CCSD(T)//ωB97X-D3(BJ) run on e + CH3CF2 → F + CH3CF+ + 2e (dissociative ionization, gas phase), parent molecule: 1,1-difluoroethyl radical (remark: not checked against measurements) finished: E_th (thermochemical, 0 K) = 13.62 eV
HSE06 + Boltzmann transport with a constant mean free path run on rock-salt tin arsenide in Fm-3m, #225, r²SCAN geometry (remark: the same calculation in r2SCAN missed its lab check) finished: ordinary R_H at 295 K (low-field limit, negative if electron-like) = -2.58 ×10⁻¹⁰ m³/C
harmonic transition-state theory on r2SCAN+rVV10//rev-vdW-DF2 run on the reaction RhF6* → RhF5* + F* on Rh(111) (remark: the same calculation in rev-vdW-DF2 missed its lab check on barriers; the slab's lower magnetic state isn't used) finished: base-10 logarithm of the per-site reverse rate constant in s⁻¹ at 300 °C and unit coverages = -2.0, reactive sticking coefficient at 300 °C (log10) = 0.0
binary-encounter-Bethe (BEB) theory on Hartree-Fock orbitals with an ωB97M-V threshold run on gaseous SiF(NMe2)2, name: bis(dimethylamido)fluorosilicon (remark: not checked against measurements) finished: σ_max (total electron-impact ionization) = 18.5 Å², electron energy E_max at peak ionization cross section = 80 eV
rev-vdW-DF2 run on reaction CCC(CH3)CO* + O* → CCC(CH2)CO* + OH* on the Ru(10-15) surface (remark: not checked against measurements) finished: reaction energy at infinite separation of the adsorbed species = 0.37 eV
DFT-r2SCAN run on La-substituted wurtzite GaN (8.33% cation-site substitution), (0001) film, -3% epitaxial strain, one Ga44La4N48 SQS supercell, single-domain state (remark: the same calculation in r2SCAN+rVV10 missed its lab check) finished: piezoelectric strain coefficient d33,f of a clamped thin film, normal to the film plane = 1.22 pm/V
PBE0-D3(BJ)//ωB97X-D3(BJ) run on gaseous SeS2, name: selenium disulfide finished: IP_vert = 9.47 eV
DFT-PBEsol run on rock-salt MgO with 1 Be for Mg in 16 formula units, (001) film clamped to the lattice of NbN, space group Cm (remark: not checked against measurements) finished: calculated bandgap = 4.0 eV
a collision-limit estimate on PBE0-D3(BJ) run on gas-phase reaction Cu(acac)(CNMe) → Cu(acac) + CNMe, CNMe: methyl isocyanide, acac: acetylacetonato (remark: not checked against measurements) finished: log10 of the upper-bound first-order rate constant (s⁻¹) in the high-pressure limit at 200 °C = -2.1, log10 of the upper-bound first-order rate constant (s⁻¹) in the high-pressure limit at 300 °C = 1.4, log10 of the upper-bound first-order rate constant (s⁻¹) in the high-pressure limit at 400 °C = 3.8
LAK on r2SCAN geometries run on underdense amorphous InGaZnO4 of density 4.75 g/cm³, In atom (neighbours O at 2.05, 2.07, 2.10, 2.21 and 2.23 Å; nearest metal Ga at 2.91 Å; 3.51 Å from the defect) at interstitial H (charge 0; as H on metal; nearest metals Zn at 1.6 Å, In at 2.1 Å, Zn at 3.2 Å, In at 3.5 Å and Ga at 3.6 Å) (remark: a learned potential made the glass; the structure isn't a minimum in HSE06; the isotropic part lacks core polarization; this form is never the stable one in HSE06) finished: isotropic hyperfine constant A_iso of ¹¹⁵In = -50.4 MHz, ¹¹⁵In hyperfine coupling tensor principal component (smallest in magnitude) = -48.7 MHz, A_mid(¹¹⁵In) (hyperfine principal value of intermediate magnitude) = -49.6 MHz, principal ¹¹⁵In hyperfine coupling constant of greatest magnitude = -52.8 MHz
CCSD(T)//ωB97X-D3(BJ) run on SnOF → SnF + O (gas phase) (remark: not checked against measurements) finished: bond dissociation energy (BDE) at 0 K = 3.40 eV
optB88-vdW//rev-vdW-DF2 run on fragmentation of surface-bound MoO(NH) into surface-bound MoO and NH on the (001) face of beta-Mo2N terminated by molybdenum and nitrogen (remark: this method puts whole depositions too far uphill) finished: reaction energy at infinite separation of the adsorbed species = 0.90 eV
DD-PBE0 on HSE06 geometries run on bixbyite indium sesquioxide in Ia-3, #206, (N_{O}–Ge_{In}) defect complex, charge +3, spin 1/2, on the In site with 6 O at a mean 2.19 Å, about C1 symmetry, nucleus: In with 6 O at 2.11 to 2.33 Å, 3.19 Å from the atom with the most spin finished: C_Q(¹¹⁵In) = 234 MHz, spin density integrated over the atom's Voronoi cell = 0.006 electrons
PBEsol on r2SCAN+rVV10 geometries run on TiO2 (anatase, 8 f.u.) with W on 1 of the Ti sites and N on 2 of the O sites, lowest-energy arrangement identified, unstressed, Cm, a ≤ b in the ideal anatase setting (remark: not checked against measurements) finished: site-averaged aa component of the Ti Born effective charge tensor = 6.59 e, average Born effective charge of Ti along the b axis = 6.44 e, average Born effective charge of Ti along the c axis = 5.72 e, site-averaged aa component of the W Born effective charge tensor = 6.29 e, average Born effective charge of W along the b axis = 6.57 e, average Born effective charge of W along the c axis = 6.01 e
DFT-PBEsol run on polar orthorhombic (Pca21) ZrO2 with Ti on 12.5% of the cation sites, (111) film at -2% biaxial strain, one quasi-random Zr28Ti4O64 cell (remark: not checked against measurements) finished: a = 5.187 Å, lattice parameter b = 4.971 Å, c-axis lattice parameter = 5.007 Å
B3LYP-D4/C-PCM with no outer waters run on [Ni(C3H6NO3)(H2O)4]+ (solvent: water), octahedral, triplet, ligand bound by 1 amine N and 1 carboxyl O, protonated at alcohol O; ligand, in any protonation state: L-serinate finished: bond distance between the nickel centre and the carboxyl O donor atom = 2.033 Å, Ni–N_amine bond distance = 2.074 Å, shortest Ni–OH2 bond length = 2.103 Å, d_max(Ni–OH2) = 2.128 Å
PBEsol ΔSCF on r2SCAN+rVV10 geometries run on Si0.5Ge0.5(100)-2×1 with 1 ML of H (one on every dimer atom), Xe atom (no bond to the surface) of reacted XeF2 (split into Xe (with no bond to the surface), F (on Si) and F (on Ge)), adsorbed at a surface density of 0.82 × 10¹⁴ per cm² (remark: not checked against measurements; one random arrangement of the alloy; other products may be lower) finished: Xe 3d5/2 binding energy shift relative to Xe bonded to 2 F in gas-phase XeF2 = -4.45 eV
HISS run on N_O defect in a-In-Ga-Zn-O with a cation ratio of In:Ga:Zn = 5:1:3, oxygen position formerly bound to gallium (1.88 Å) and indium (2.16, 2.18, 2.23 Å), electron chemical potential at the CBM, atomic references ½N2 and ½O2 (remark: a learned potential made the glass; not checked against measurements, and a related check on crystals missed; a single hole may be bound too weakly; one site in one model) finished: E_form, charge state 0 = 5.30 eV
CCSD(T)//ωB97X-D3(BJ) run on gaseous Zn(OH), name: hydroxozinc (remark: not checked against measurements) finished: IP_vert = 8.67 eV, adiabatic ionization energy = 8.60 eV, VEA = 1.49 eV, adiabatic electron affinity (AEA) = 1.57 eV, vertical electron detachment energy of the anion = 1.73 eV
DD-PBE0 run on interstitial N2 in a-InGaZnO with In:Ga:Zn = 3:1:2, next to a void, where at charge 0 it settles as molecular N2, one N forming a 2.27 Å bond to Zn and the other lacking metal bonds, Fermi level at the bottom of the conduction band, N2 gas as the reference state (remark: a learned potential made the glass; not checked against measurements; without dispersion; one site in one model) finished: E_form, charge state 0 = 1.37 eV
r2SCAN+rVV10 run on amorphous SiO2 containing one OH for every six silicon atoms (simulated as Si36O75H6), reaction Si-O + HCl → Si-Cl + H-O of one molecule with one Si-O bond, at one 1.61 Å bond picked for a low product, with the attacked Si bonded to 4 O, and the leaving O to 2 Si at an angle of 141° to the bond, in the product (remark: the glass is a bond-switching model) finished: d(Si–O) between the attacked and leaving atoms = 3.15 Å, d(Si–Cl) between the attacked atom and the Cl from the molecule = 2.03 Å, separation of the migrating hydrogen from the molecule-derived chlorine = 3.11 Å, distance between the leaving-group oxygen and the transferring hydrogen = 0.97 Å
scalar-relativistic ωB97M-V run on isolated neutral N–Nb atom pair, lowest state found, E(AB) − E(A) − E(B) (remark: not checked against measurements) finished: interatomic potential at 1 Å = 32.19 eV, interatomic potential at 1.1 Å = 15.22 eV, interatomic potential at 1.2 Å = 5.285 eV, interatomic potential at 1.3 Å = -0.509 eV, interatomic potential at 1.4 Å = -3.762 eV, interatomic potential at 1.5 Å = -5.384 eV
harmonic transition-state theory on RPBE//rev-vdW-DF2 run on loss of hydrogen to the surface, cyclo[CH2CH2CH2CH2CH2CH]* → cyclo[CH2CH2CH2CH2CHCH]* + H*, on Si-terminated C54-TiSi2(111) finished: log10 of the forward rate coefficient in s⁻¹ at 200 °C = -2.7, log10 of the forward rate coefficient in s⁻¹ at 300 °C = -0.1, log10 of the forward rate coefficient in s⁻¹ at 400 °C = 1.8, base-10 logarithm of the per-site reverse rate constant in s⁻¹ at 300 °C and unit coverages = 4.8
DD-PBE0 on r2SCAN geometries run on Ru interstitial in a-TiO2, q = 0, cell-to-cell mean (remark: not checked against measurements; a learned potential made the glass; a saddle is unconfirmed) finished: barrier to diffuse 10 Å from its lowest-energy site = 2.21 eV